compound	space group	case	theory	remark	result
P–Kr pair (neutral atoms, isolated)	-	b = 0 trajectory on the lowest electronic state found, as a function of relative translational energy	scalar-relativistic PBE0	not checked against measurements	internuclear separation at closest approach for E = 1000 eV 0.517 Å; internuclear separation at closest approach for E = 3000 eV 0.3394 Å
gas-phase dissociative ionization e⁻ + SeH(SMe) → SeH + SMe⁺ + 2 e⁻	-	-	B2GP-PLYP-D3(BJ)//ωB97X-D3(BJ)	not checked against measurements	thermochemical reaction threshold ΔE(0 K) 11.41 eV
monoclinic HfO2	P21/c	interstitial Ir, net spin 2 μB at charge +5 and 1 μB at charge +4	DFT-HSE06	an unsure charge correction; the host also self-traps holes; such barriers missed their lab check, and real ones can be far lower	classical hole trapping barrier from configuration-coordinate potential energy curves, defect charge +4 before capture 0.21 eV; Marcus barrier height for hole trapping at the defect with charge +4 0.21 eV
reaction H2* → 2 H* on Si-terminated CoSi2(111) precovered with 2.0 Co(Cp) per nm²	-	periodic surface cell of 1.49 square nanometres	optB88-vdW//rev-vdW-DF2	the same calculation in rev-vdW-DF2 missed its lab check on clean surfaces' barriers; the clean surface was searched harder than the layer; the clean surface's cell may differ in width; the clean surface's value is doubtful; it binds differently on the clean surface	transition-state destabilization relative to the clean surface, both energies referenced to the gas (positive = less stable) 0.40 eV
surface reaction MoI2_ads → MoI_ads + I_ads on Mo(110) with 10.7 × 10¹⁴ cm⁻² of preadsorbed N	-	periodic surface cell of 1.12 square nanometres	RPBE//rev-vdW-DF2	the surface itself rearranges; the layer has a lower arrangement that the search missed; the barrier may be too high, as the path starts above the reactants' lowest state; the layer rearranges into a higher form than its reference, and a lower one may exist	forward barrier E_a,fwd, referenced to the adsorbed reactant 2.18 eV
a-InGaZnO4 (low density, 5.53 g/cc)	-	O atom (bonded to 2 In and 1 Ga; 2.65 Å from the defect) at an O vacancy (charge +2; the missing O was bonded to 2 In and 1 Ga; nearest metals In at 2.4 Å, In at 2.5 Å, Ga at 2.9 Å, Ga at 3.0 Å and Zn at 3.1 Å)	LAK on r²SCAN geometries	such values missed their lab check; a learned potential made the glass	oxygen-17 quadrupolar coupling C_Q 4.46 MHz
silanol-terminated SiO2 (α-cristobalite, (101) face) with 4.9 single ≡Si–OH sites per nm²	-	C atom (in C10H23MoN3; bonded to 3 H and N) of the adsorbed product of the step O-Mo(NtBu)2(NMe2)* + O → O-Mo(NtBu)2(NMeCH2)* + OH (earlier: Mo(NtBu)2(NMe2)2 binds at O-H and loses NMe2 as HNMe2), coverage 0.61 × 10¹⁴ cm⁻²	r²SCAN on r²SCAN+rVV10 geometries	the product may have lower forms	net Bader charge of the carbon atom in the ground state 0.33 e; Bader charge of C with the core hole (hole charge included) -0.79 e; screening electrons gained by the adsorbate with the core hole (Bader count, which overstates charge transfer) 0.11
AlN	P63mc	wurtzite structure, in shear on (10-10) along [0001], other stresses relaxed	DFT-r2SCAN	-	separation of the aluminum–nitrogen neighbours most extended by the load when sheared to 0% strain 1.887 Å; separation of the aluminum–nitrogen neighbours most extended by the load when sheared to 1.4% strain 1.890 Å; separation of the aluminum–nitrogen neighbours most extended by the load when sheared to 3.5% strain 1.896 Å; separation of the aluminum–nitrogen neighbours most extended by the load when sheared to 7% strain 1.908 Å; separation of the aluminum–nitrogen neighbours most extended by the load when sheared to 10.5% strain 1.922 Å; separation of the aluminum–nitrogen neighbours most extended by the load when sheared to 14% strain 1.939 Å
m-ZrO2	-	K_i, lowest-energy structure on the migration pathway	DFT-r2SCAN	a rival form or path lies close; not checked against measurements	defect relaxation volume in charge state +1 at E_F = E_VBM 15.8 Å^3; relaxation volume for q = +1, E_F at the CBM 15.9 Å^3
Fe–Hg pair (neutral atoms, isolated)	-	lowest state found, referenced to the free atoms	scalar-relativistic Hartree-Fock	not checked against measurements	interatomic potential energy U(r) at r = 2.4 Å 1.384 eV; interatomic potential energy U(r) at r = 2.6 Å 0.811 eV
beta-Si3N4	-	O_N, charge -2, spin 1/2, on the N site with 3 Si at a mean 1.74 Å, about C1 symmetry, nucleus: Si with 4 N at 1.71 to 1.74 Å, 5.1 Å from the atom with the most spin	DFT-HSE06	this charge is never the stable one	Voronoi spin population of the atom 0.007 electrons; s-projected spin magnetization within the atom's PAW sphere 0.003 electrons; p contribution to the site's PAW-sphere spin magnetisation 0.004 electrons
gas-phase reaction W(NEtMe)5 → W(NEtMe)4 + NEtMe	-	-	a collision-limit estimate on PBE0-D3(BJ)	not checked against measurements	upper-limit estimate of log10(k_∞ / s⁻¹) at T = 200 °C 1.9; upper-limit estimate of log10(k_∞ / s⁻¹) at T = 300 °C 5.2; upper-limit estimate of log10(k_∞ / s⁻¹) at T = 400 °C 7.4
the gas-phase reaction Si(CH3)3(NHSi(CH3)3) + Si(O)(OSiH3)3 → Si(CH2)(CH3)2(NHSi(CH3)3) + Si(OH)(OSiH3)3	-	second reactant: a molecular model of a non-bridging oxygen, which is an Si-O radical; surface modeled: silica	ωB97M-V//ωB97X-D3(BJ)	not checked against measurements	heat of reaction ΔH at 298 K -84.3 kJ mol⁻¹; molar Gibbs energy change on reaction at 100 °C and a pressure of 1 bar -85.8 kJ mol⁻¹; molar Gibbs energy change on reaction at 200 °C and a pressure of 1 bar -86.8 kJ mol⁻¹; molar Gibbs energy change on reaction at 300 °C and a pressure of 1 bar -88.0 kJ mol⁻¹; molar Gibbs energy change on reaction at 400 °C and a pressure of 1 bar -89.4 kJ mol⁻¹
reaction Ru(PhEt)(chd)* → Ru(cyclo[CH2CHCHCHCHCH])(PhEt)* + H* on Ru(0001) precovered with 0.6 PhEt per nm²	-	1.59 nm² cell, PhEt: ethylbenzene, chd: 1,3-cyclohexadiene	rev-vdW-DF2	this method missed its lab check on clean surfaces' barriers	forward barrier E_a,fwd, referenced to the adsorbed reactant 1.05 eV; transition-state destabilization relative to the clean surface, both energies referenced to the gas (positive = less stable) 0.15 eV
rutile SnO2	-	N_O, charge 0, spin 1/2, about C2v symmetry, nucleus: Sn with 6 O at 2.04 to 2.07 Å, 4.7 Å from the atom with the most spin	DFT-HSE06	the isotropic part lacks core polarization	tin-119 hyperfine tensor eigenvalue with the smallest absolute value 22.1 MHz; intermediate-magnitude principal value of the ¹¹⁹Sn hyperfine tensor 22.2 MHz; largest-magnitude ¹¹⁹Sn A-tensor principal component 24.1 MHz
amorphous multicomponent oxide with In, Ga and Zn cations in a mole ratio of 4:1:1	-	In atom (bonded to 6 O at 2.10 to 2.26 Å), quenched, defect-free, sample ID 2	HSE06 on r²SCAN geometries	such values missed their lab check, which had only other elements; a learned potential made the glass	¹¹⁵In quadrupolar coupling constant C_Q 144 MHz
gaseous AcOtBu	-	name: tert-butyl acetate	ωB97M-V//ωB97X-D3(BJ)	-	ΔE_relax (cation, neutral geometry → cation geometry) -0.34 eV
CH3C(CH)O(a) → CH3CCH(a) + O(a) on NiSi(111)-Ni/Si	-	-	r²SCAN+rVV10//rev-vdW-DF2	not checked against measurements	reaction energy relative to isolated adsorbed species, without coadsorbate interactions -0.90 eV
half-reaction [PtCl2(OH)3(H2O)]⁻(aq) + 2 H⁺(aq) + 2 e⁻ → [PtCl2(OH)(H2O)]⁻(aq) + 2 H2O	-	-	PBE0-D3(BJ)/SMD//B3LYP-D4 with 12 explicit outer waters	the method's mean absolute error on like measurements is 0.19 V	standard half-cell reduction potential versus SHE 1.09 V
amorphous In2O3	-	In atom (neighbours O at 2.10, 2.15, 2.20, 2.21, 2.22 and 2.23 Å; nearest metal In at 3.20 Å; 2.76 Å from the defect) at interstitial H (charge +1; as a hydroxyl; nearest metals In at 2.5 Å, In at 2.5 Å, In at 2.6 Å, In at 2.7 Å and In at 2.8 Å)	r²SCAN ΔSCF	not checked against measurements; a learned potential made the glass; without the cell's charged background, about 0.2 eV higher per unit of positive charge	In 3d binding energy relative to the average for indium in the defect-free film -0.13 eV
gas-phase reaction CoCp(C2Me2)(CO) → CoCp(CO) + butyne	-	C2Me2: 2-butyne, butyne: 2-butyne	a collision-limit estimate on ωB97M-V//PBE0-D3(BJ)	not checked against measurements; unsure, as CCSD(T) disagrees	upper-limit estimate of log10(k_∞ / s⁻¹) at T = 200 °C 11.7; upper-limit estimate of log10(k_∞ / s⁻¹) at T = 300 °C 13.0
Nb	Im-3m	Zn on Nb's site at the 1/2⟨111⟩ edge dislocation, Burgers vector 1/2⟨111⟩, line along ⟨112⟩, glide plane (110), one defect per 8.0 Å of line	DFT-PBEsol	-	nearest-neighbor distance of Zn at the dislocation core 2.58 Å; Löwdin charge on Zn at the dislocation core 1.08 e; lowest-energy site to core center distance 2.1 Å; excess Voronoi cell volume at its preferred segregation site in the solute-free core -3.1 %
S–Ge pair (neutral atoms, isolated)	-	b = 0 trajectory on the lowest electronic state found, as a function of relative translational energy	scalar-relativistic r²SCAN	not checked against measurements	internuclear separation at closest approach for E = 1000 eV 0.502 Å; internuclear separation at closest approach for E = 3000 eV 0.3318 Å
CH3OH on the Al-terminated (001) surface of θ-phase CuAl2	-	-	rev-vdW-DF2	-	shortest interfacial O–Al bond, adsorbate O to surface Al 2.00 Å; length of the C–H bond in the adsorbed state 1.10 Å; length of the C–O bond in the adsorbed state 1.46 Å; length of the O–H bond in the adsorbed state 1.00 Å